We ran r2SCAN+U+rVV10 on rhombohedral CH₂CoO₃ in R3̄ and found that its energy separation to the next valence band of the same spin is 0.00 eV and its energy distance to the opposite-spin VBM is 0.02 eV. We ran DFT (r2SCAN) on monoclinic Mg₁₆PtAl₁₂ in Cm and found that its DOS at the Fermi level (SOC included) is 0.34 per eV per atom and its cohesive energy with SOC is 2.70 eV/atom. We ran DFT (r2SCAN) on tetragonal Co₂NiGa₄ in I4/mmm and found that its EFG Vzz (Co) is 2.49 ×10²¹ V/m², its EFG asymmetry parameter η at the Co site is 0.75, its size of the Co NMR quadrupolar coupling CQ is 25.3 MHz, its maximum cobalt nuclear quadrupole resonance (NQR) frequency is 5.09 MHz, its EFG Vzz (Ni) is 2.06 ×10²¹ V/m² and its EFG asymmetry parameter η at the Ni site is 0.00. When tetragonal LaYPd₅Ga₂ in P4/mmm is calculated with DFT (r2SCAN), the L* is 79, the a* is -1, the b* value is 13 and the C* value in CIELAB color space is 13.